Compound  Case  Method  Remark  Free-surface segregation energy from a substitutional site in bulk Cu (negative if bound) (solute left where the cleavage finds it) [eV]
S at the Σ27 (115) symmetric tilt grain boundary (tilt axis [1-10]) in fcc Cu  solute coverage of one atom per 1.00 nm²  DFT (r2SCAN)  not checked against measurements; the fracture surfaces are metastable  -1.97